Computed values

Crystal; Symmetry; Case; Method; Remark; Result
AgCl6Cs2Sc; P4/mmm; -; PET-OMat-S (machine-learned potential); -; atomic volume 31 A^3/atom
STaTe; P-6m2; -; DFT (r2SCAN); -; density of states within about 0.2 eV of the Fermi energy 1.069 states/eV per atom
InGa2P3; R3; -; revTPSS; doubtful: it includes the strain energy of another functional's geometry; formation enthalpy -0.3 eV per atom
PtPdSi4; R-3m; +1.5% shear strain between [1-100] and [0001]; DFT-PBE; -; "density of states within about 0.2 eV of the Fermi energy 0.457 states/eV per atom; σ_shear -0.199 GPa"
GaInTe2; C2/m; -; DFT (r2SCAN); -; formation enthalpy -0.3 eV per atom
AlO6SbSr2; Fm-3m; -; DFT-PBEsol; -; CBM effective mass 0.30 m₀
AsBrW; -; ultrathin sheet, ε_biax = +0.5% in plane; BLYP; -; "ΔE vs. the undeformed cell 0.434 meV/atom; mean normal membrane stress (tension positive) 0.457 N/m"
CdMg4O5; I-4m2; +1.6% biaxial strain in the (001) plane, other dimensions held; DFT-PBEsol; -; calculated smallest valence-to-conduction band gap at the same k-point 1.753 eV
Cl6K3P; Fm-3m; -; DFT (LDA); -; CBM effective mass 0.59 m₀
BiSb3Te6; -; ultrathin sheet; DFT (LDA); -; VBM depth below vacuum 5.4 eV
AlIn4N5; R3m; -; PET-MAD-S 1.6 (machine-learned potential); -; formation enthalpy -0.3 eV per atom
AlGaIn2O6; P-6m2; +2% (11-20) biaxial strain; DFT-PBEsol; -; "unit-cell parameter a 3.328 Å; c lattice constant 12.22 Å; ρ 6.101 g/cm3; mean nearest-neighbour distance 1.979 Å; distance from indium to the closest atom in its first coordination shell 2.188 Å; longest In–X distance (X = first-shell neighbor) 2.218 Å"